{"compound": "CHNHC adsorbed on the Ni(111) surface", "method": "rev-vdW-DF2", "shortest C-Ni distance (adsorbate C, surface Ni) [angstrom]": 1.82, "shortest N-Ni distance (adsorbate N, surface Ni) [angstrom]": 2.20, "length of the longest C-N bond within the adsorbed species [angstrom]": 1.42, "intra-adsorbate N–H bond length [angstrom]": 1.03, "intra-adsorbate C–H bond length [angstrom]": 1.10}
{"compound": "C2H4 adsorbed on Al/Ni-terminated NiAl(110)", "method": "rev-vdW-DF2", "shortest C-Ni distance (adsorbate C, surface Ni) [angstrom]": 2.10, "intra-adsorbate C–H bond length [angstrom]": 1.09, "intra-adsorbate C–C bond length [angstrom]": 1.41}
{"compound": "CNH2 adsorbed on Ni-terminated δ-Ni2Si(100) (axes b < a < c)", "method": "rev-vdW-DF2", "shortest C-Ni distance (adsorbate C, surface Ni) [angstrom]": 1.88, "shortest C-Si distance (adsorbate C, surface Si) [angstrom]": 1.91, "shortest N-Ni distance (adsorbate N, surface Ni) [angstrom]": 2.03, "intra-adsorbate C–N bond length [angstrom]": 1.42, "intra-adsorbate N–H bond length [angstrom]": 1.02}